DFT results

| compound | space group | case | method | remark | result |
|---|---|---|---|---|---|
| As4ReRh3 | #6 | (001) plane strained biaxially by +1% | HSEsol | - | density of states within about 0.2 eV of the Fermi level 0.359 states/eV per atom; energy relative to the unstrained cell 2.713 meV/atom; mean in-plane stress, positive in tension 2.945 GPa |
| Al5Pd2Pt | #139 | with the lattice vectors of Al5PtNi2 | DFT-PBEsol | - | density of states within about 0.2 eV of the Fermi level 0.201 states/eV per atom; shear modulus (Hill average) 88.38 GPa; Young's modulus (Hill average) 234.6 GPa; elastic constant C11 325.4 GPa; elastic constant C12 173.1 GPa; elastic constant C13 189.6 GPa |
| GeRu3Si2Zr3 | #189 | - | DFT-PBEsol | - | density of states within about 0.2 eV of the Fermi level 0.472 states/eV per atom; shear modulus (Hill average) 102.1 GPa; Young's modulus (Hill average) 262.5 GPa; elastic constant C11 339.4 GPa; elastic constant C12 124.1 GPa; elastic constant C13 157.2 GPa |
| Au | Fm-3m | +2.4% uniaxial strain along [110] | r2SCAN+D3(BJ) | - | density of states within about 0.2 eV of the Fermi level 0.267 states/eV per atom; mean Fermi velocity 14.36 10⁵ m/s |
| Co3V | #139 | - | DFT-r2SCAN | doubtful | density of states within about 0.2 eV of the Fermi level 0.943 states/eV per atom; mean Fermi velocity 2.937 10⁵ m/s; spin polarisation near the Fermi level -60.07 %; largest spin moment on one atom 1.462 μB |
| Ir3AlCu2 | P4mm | - | DFT-r2SCAN | - | density of states within about 0.2 eV of the Fermi level 0.737 states/eV per atom |
| AgCa2MoO6 | #12 | - | SCAN | - | density of states within about 0.2 eV of the Fermi level 0.351 states/eV per atom |
| purple plague (Al2Au) | - | - | rMS-RPBEl | - | density of states within about 0.2 eV of the Fermi level 0.301 states/eV per atom; mean Fermi velocity 11.09 10⁵ m/s |
| Pt6SiSr2 | #12 | -1.5% [100] uniaxial strain | DFT-HSE06 | - | density of states within about 0.2 eV of the Fermi level 0.248 states/eV per atom; energy relative to the unstrained cell 2.240 meV/atom; uniaxial stress, positive in tension -2.552 GPa |
| GePd7 | #225 | - | DFT (LDA) | - | density of states within about 0.2 eV of the Fermi level 1.321 states/eV per atom |
| Sb5Te2 | #139 | - | r2SCAN+rVV10 | - | density of states within about 0.2 eV of the Fermi level 0.410 states/eV per atom |
| 2H-NbSe2 | P63/mmc | -1% uniaxial strain along [11-20] | TPSS | - | density of states within about 0.2 eV of the Fermi level 0.935 states/eV per atom |
| Cr3Ir | #223 | (001) plane strained biaxially by -1.5% | mBEEF | - | density of states within about 0.2 eV of the Fermi level 1.344 states/eV per atom; energy relative to the unstrained cell 9.406 meV/atom; mean in-plane stress, positive in tension -8.769 GPa |
| As4CaLaMn4 | #123 | - | DFT-HSE06 | - | density of states within about 0.2 eV of the Fermi level 0.249 states/eV per atom; spin polarisation near the Fermi level -0.05 %; elastic constant C11 113.0 GPa; elastic constant C12 34.38 GPa; elastic constant C13 27.54 GPa; elastic constant C33 85.37 GPa |
| GaNb6Ti | #38 | - | DFT-r2SCAN | - | density of states within about 0.2 eV of the Fermi level 1.055 states/eV per atom |
| CSnZr2 MAX phase | #194 | - | SG4 | - | density of states within about 0.2 eV of the Fermi level 0.402 states/eV per atom |
| Mo4Ti5 | #164 | - | DFT-HSE06 | - | density of states within about 0.2 eV of the Fermi level 0.779 states/eV per atom |
| GeNTi2 | #194 | - | WC | - | density of states within about 0.2 eV of the Fermi level 0.542 states/eV per atom |
| cubic SbTi3 | - | - | revTPSS | - | density of states within about 0.2 eV of the Fermi level 1.664 states/eV per atom |
| Fe5Si | #164 | (0001) plane strained biaxially by +0.5% | DFT (LDA) | - | density of states within about 0.2 eV of the Fermi level 1.028 states/eV per atom; spin polarisation near the Fermi level 11.22 %; largest spin moment on one atom 2.275 μB |
| CrOsW | #74 | - | AM05 | - | density of states within about 0.2 eV of the Fermi level 0.897 states/eV per atom |
| MnO4V | #65 | - | rSCAN | doubtful | density of states within about 0.2 eV of the Fermi level 0.278 states/eV per atom; spin polarisation near the Fermi level 99.98 %; largest spin moment on one atom 3.055 μB |
| CoRu2Sn | #216 | - | WC | - | density of states within about 0.2 eV of the Fermi level 1.293 states/eV per atom; mean Fermi velocity 2.098 10⁵ m/s; spin polarisation near the Fermi level -0.02 %; largest spin moment on one atom 1.417 μB |
| Au2Ir3 | #166 | - | TM | - | density of states within about 0.2 eV of the Fermi level 1.026 states/eV per atom |